DFT results

intermetallic ScTi3Co3Pd9 (R-3m) by r2SCAN (remark: the magnetic order is undecided) => largest atom-resolved magnetic moment 1.61 μ_B, volume magnetization μ0M 0.16 T, Fermi-level spin polarization magnitude 72 %, ferromagnetic stabilization energy relative to the lowest competing magnetic order 3 meV per magnetic atom
Ga4Al2Te3S3 (Cm) by G0W0@r2SCAN (with r2SCAN's spin-orbit coupling added) => computed min. direct gap (G0W0, incl. SOC) 2.33 eV, computed direct QP gap minus fundamental QP gap (G_0W_0, SOC included) 0.06 eV
LiMn4Ir2Pt4Cu (P4/mmm) by r2SCAN => volume 14 Å^3/atom
Mn2OF2 (C2/c) by r2SCAN+U => net spin moment 0.0 μB per atom
Lu3Fe6Ge2SiC3 (Cmcm), double counting: fixed, bands: pbesol, kelvin: 600 by PBEsol+DMFT at 600 K with a fixed double counting => DMFT magnetic-ion character of the band-edge states (lesser of the two edge values, 0 if there is no gap or a broad band defines it) 0.00 %
Be9Al2SiC7 (R3m) by r2SCAN+rVV10 => density 2.71 g cm⁻³, formation energy with respect to competing phases 44 meV per atom, atomization energy per atom 5.57 eV atom⁻¹
AuSbS3 (P21/m) by r2SCAN+rVV10 => net spin moment 0.0 μB per atom
Li4Mn3V(PO4)4 (Pm) by r2SCAN+U => volume 11 Å^3/atom
BaIrO5 (barium iridium oxide) (P-1) by r2SCAN+rVV10 => ΔHf -1.3 eV atom⁻¹
MgGaCl3 (R-3c) by r2SCAN => net spin moment 0.0 μB per atom
GeSiH2 (P213), start: HSE06 by G0W0@HSE06 => lowest direct QP gap from one-shot GW starting from HSE06 4.43 eV, G0W0 offset of the lowest direct gap above the band gap (HSE06 starting point) 0.07 eV
RhSiSb (P21), nonmagnetic calculation by r2SCAN+rVV10 => density 7.25 g cm⁻³, atomization energy per atom 5.00 eV atom⁻¹, density of states at the Fermi level 0.104 per eV per atom
MnGeTe2 (Pmn21) by r2SCAN+rVV10 => volume 29 Å^3/atom
Mg3(BO3)(CO3)(OH) (P-1) by HSE06 => bulk modulus calculated with the HSE06 hybrid functional 73 GPa, G_HSE06 49 GPa, elastic modulus E at the HSE06 level 120 GPa, specific stiffness (E/ρ) 41.3 GPa cm³/g
Sr2HfS4 (strontium hafnium sulfide) (P21/c) by r2SCAN+rVV10 => volume 26 Å^3/atom
intermetallic TaFe2Rh (P4/mmm) by r2SCAN => largest atom-resolved magnetic moment 2.99 μ_B, volume magnetization μ0M 0.00 T, Fermi-level spin polarization magnitude 0.00 %, ferromagnetic stabilization energy relative to the lowest competing magnetic order -4 meV per magnetic atom